Computed values

ordered Hf<sub>0.25</sub>Zr<sub>0.5</sub>Ti<sub>0.25</sub>Si [#6], ε<sub>biax</sub> = +3% in the (001) plane | PET-OMat-S (machine-learned potential) | strain energy E<sub>s</sub>: 23.32 meV atom⁻¹ | half-trace of the in-plane stress tensor (compression negative): 7.167 GPa
MnFeNi<sub>2</sub> [#47], ε<sub>biax</sub> = +2% in the (100) plane | PET-OMat-S (machine-learned potential) | strain energy E<sub>s</sub>: 7.758 meV atom⁻¹ | half-trace of the in-plane stress tensor (compression negative): 5.281 GPa
MnFeCo<sub>2</sub> [#10], ε<sub>biax</sub> = -1.2% in the (010) plane | MEAM (force field) | strain energy E<sub>s</sub>: 3.546 meV atom⁻¹ | half-trace of the in-plane stress tensor (compression negative): -4.260 GPa
Ge<sub>2</sub>N<sub>2</sub>O [#36], ε<sub>biax</sub> = -1.2% in the (100) plane | GGA-PBE | strain energy E<sub>s</sub>: 2.718 meV atom⁻¹ | half-trace of the in-plane stress tensor (compression negative): -2.173 GPa
NaMnO2 [P-1], +1% uniaxial strain along [001] | HSE03 (remark: doubtful: it includes the strain energy of another functional's geometry) | strain energy E<sub>s</sub>: 1.350 meV atom⁻¹
SiO<sub>2</sub> (silica) [#5], ε<sub>biax</sub> = -1% in the (001) plane | non-SCC DFTB (tight binding) | strain energy E<sub>s</sub>: 1.180 meV atom⁻¹ | half-trace of the in-plane stress tensor (compression negative): -1.178 GPa
ordered ZnSn<sub>0.5</sub>Si<sub>0.5</sub>O<sub>3</sub> [#146], ε<sub>biax</sub> = +1% in the (0001) plane | MACE-MPA-0+D3(BJ) (machine-learned potential) | strain energy E<sub>s</sub>: 2.597 meV atom⁻¹ | half-trace of the in-plane stress tensor (compression negative): 3.957 GPa
Nb<sub>3</sub>VO<sub>8</sub> [#65], uniaxial strain ε = -1% along [010] | SevenNet-0 (machine-learned potential) (remark: not the ground state) | strain energy E<sub>s</sub>: 0.792 meV atom⁻¹ | uniaxial stress (+ tensile, − compressive): -2.100 GPa
VWC<sub>2</sub> [#25], ε<sub>biax</sub> = -1.5% in the (001) plane | MACE-MPA-0 (machine-learned potential) | strain energy E<sub>s</sub>: 10.69 meV atom⁻¹ | half-trace of the in-plane stress tensor (compression negative): -11.79 GPa
ordered Hf<sub>0.2</sub>Zr<sub>0.4</sub>Ti<sub>0.4</sub>N [#166], ε<sub>biax</sub> = -2.4% in the (0001) plane | SevenNet-l3i5 (machine-learned potential) | strain energy E<sub>s</sub>: 16.13 meV atom⁻¹ | half-trace of the in-plane stress tensor (compression negative): -9.878 GPa
ordered In<sub>0.5</sub>GaAl<sub>0.5</sub>O<sub>3</sub> [#146], uniaxial strain ε = +1% along [1-100] | r²SCAN | strain energy E<sub>s</sub>: 0.866 meV atom⁻¹ | uniaxial stress (+ tensile, − compressive): 2.799 GPa
TiBiFe2O6 [R3], +1% biaxial strain parallel to (0001) | MACE-MPA-0 (machine-learned potential) | strain energy E<sub>s</sub>: 1.621 meV atom⁻¹ | half-trace of the in-plane stress tensor (compression negative): 2.148 GPa
delafossite CuRhO<sub>2</sub> [#166], uniaxial strain ε = -0.8% along [1-100] | GGA-PBEsol | strain energy E<sub>s</sub>: 0.458 meV atom⁻¹ | uniaxial stress (+ tensile, − compressive): -1.145 GPa
Cd3F2Br2Cl2 [Fmmm], +1% uniaxial strain along [001], other dimensions held | CHGNet 0.3.0 (machine-learned potential) | strain energy E<sub>s</sub>: 0.476 meV atom⁻¹ | uniaxial stress (+ tensile, − compressive): 0.557 GPa
tetragonal BaTiO3 [P4mm], -2% uniaxial strain along [100] | r²SCAN | strain energy E<sub>s</sub>: 3.696 meV atom⁻¹ | uniaxial stress (+ tensile, − compressive): -4.536 GPa
CuAlTe2, sheet, +6% uniaxial strain in its plane, at right angles to a shortest lattice vector, other dimensions held | PET-MAD-S 1.6 (machine-learned potential) | strain energy E<sub>s</sub>: 19.99 meV atom⁻¹ | in-plane uniaxial stress (+ tensile, − compressive): 2.453 N/m